Simulation summary

Crystal	Symmetry	Case	Theory	Remark	Result
zinc-blende GaP	F-43m	Ga on P's site, charge +1, spin 3/2, about Td symmetry	HSE06	the ground state is unsure	net spin magnetization summed over all Ga sites 2.03 electrons; net spin magnetization summed over all P sites 0.97 electrons
reaction Ti(CH3)Cp2* → TiCp2* + CH3* on Si-terminated TiSi(210) (axes b < c < a)	-	-	r2SCAN+rVV10//rev-vdW-DF2	the same calculation in rev-vdW-DF2 missed its lab check; the surface itself rearranges; only an estimate, as no saddle converged	activation energy (Ea) relative to the adsorbed reactant state 0.90 eV
bare MgO(100)	-	ordered monolayer of the phosphonic acid C8H19O3P (R-PO(OH)2 → RPO3H* + H*, R = octyl, H* on a surface anion), 3.25 molecules per nm², 2 per cell	BEEF-vdW on rev-vdW-DF2 geometries	not checked against measurements	reaction energy per molecule relative to the uncoated surface and gas-phase molecules (negative = favorable) -2.43 eV
gaseous Fe(iPr-amd)2	-	name: bis(N,N'-diisopropylacetamidinato)iron	G0W0@ωB97X-D3(BJ)//ωB97X-D3(BJ)	not checked against measurements	binding energy of the occupied level numbered 19 from the HOMO, degenerate sets counted once 12.0 eV; binding energy of the occupied level numbered 20 from the HOMO, degenerate sets counted once 12.0 eV; binding energy of the occupied level numbered 21 from the HOMO, degenerate sets counted once 12.0 eV; binding energy of the occupied level numbered 22 from the HOMO, degenerate sets counted once 12.2 eV; binding energy of the occupied level numbered 23 from the HOMO, degenerate sets counted once 12.3 eV; binding energy of the occupied level numbered 24 from the HOMO, degenerate sets counted once 12.5 eV
monoclinic HfO₂	-	Sn dopant on a Hf site paired with an Y dopant on a Hf site, q = 0, S = 1/2, approximately C1 symmetry	r2SCAN on HSE06 geometries	-	net spin magnetization summed over all Hf sites -0.02 electrons; net spin magnetization summed over all O sites 1.02 electrons; net spin magnetization summed over all Sn sites -0.01 electrons; net spin magnetization summed over all Y sites 0.01 electrons
bare Al(111) slab	-	C atom (in C6H18N3Sn; bonded to 3 H and N; one of 6 alike) of reacted Sn(NMe2)4 (split into C6H18N3Sn (on Al) and C2H6N (on Al)), surface coverage 0.91 nm⁻²	RPBE ΔSCF on r2SCAN+rVV10 geometries	not checked against measurements; other products may be lower	C 1s BE shift vs. C bonded to 3 H and N in Sn(NMe2)4(g) (WF of adsorbate-free surface added) -1.50 eV
AlSb	F-43m	stretched along [110], otherwise unconstrained	PBEsol	the same calculation in r2SCAN missed its lab check	theoretical tensile strength, taken at the first true-stress peak 8.47 GPa
amorphous InGaZnO₄ slab bearing 6.9 OH per square nanometer of surface	-	band of the Ga-O stretch of O bonded to Ga, In and Zn (mixed with the Zn-O stretch of O bonded to two Ga and two Zn; one mode per cell) at the reacting site before the step O-H* + O-ZnEt* → (O)2Zn* + C2H6 (earlier: ZnEt2 binds at O-H and loses Et as C2H6), 1.2 nm² per periodic cell	r2SCAN+rVV10	one small patch, and a learned potential made the glass	average length of the bonds undergoing the stretching vibration 1.901 Å; Cartesian IFC between the bonded atoms in the bond direction 9.9 eV/Å²